Calculated properties

Within r²SCAN, an orthorhombic MoPAs(010) slab in Cmc2₁ (5.7 Å film) is found to have an average nearest-neighbor distance of 2.404 Å, a vertical distance between the film's topmost and bottommost nuclei of 4.771 Å and a minimum atomic pair distance r_min of 2.377 Å.